GFN1-xTB (tight binding) predicts that AlGa3N4 (Cm, #8) ((010) biaxial strain, ε = -3%) has an E_strain of 14.70 meV per atom and a mean in-plane stress (negative in compression) of -6.281 GPa.

LDA gives rock-salt PbSe (under uniaxial strain of -1% in the [111] direction) an E_strain of 0.296 meV per atom and a uniaxial stress (tension positive) of -0.426 GPa.

PET-MAD-S 1.6 (machine-learned potential) predicts that As2MgO8Si (Amm2, #38) (under uniaxial strain of +1% in the [010] direction) has an E_strain of 0.926 meV per atom and a uniaxial stress (tension positive) of 2.695 GPa.

PBE gives AgAuTe (Cmcm, #63) (uniaxially strained by -4.5% along [001], zero transverse strain) an E_strain of 5.562 meV per atom and a uniaxial stress (tension positive) of -1.675 GPa.

PBEsol gives Al3AsNP (P3m1, #156) ((0001) biaxial strain, ε = -2.4%) an E_strain of 10.30 meV per atom and a mean in-plane stress (negative in compression) of -4.176 GPa.

MACE-MPA-0 (machine-learned potential) predicts that ZnSnO3 (R32) (+1% biaxial strain in the (0001) plane) has an E_strain of 2.204 meV per atom and a mean in-plane stress (negative in compression) of 2.950 GPa.

PET-MAD-S 1.6+D3(BJ) (machine-learned potential) predicts that Ga4Se3Te (P3m1, #156) ((0001) biaxial strain, ε = -1%) has an E_strain of 1.813 meV per atom and a mean in-plane stress (negative in compression) of -1.141 GPa.

PBE gives 4H-Ge (+2% biaxial strain parallel to (0001), zero out-of-plane strain) an E_strain of 8.146 meV per atom and a mean in-plane stress (negative in compression) of 2.708 GPa.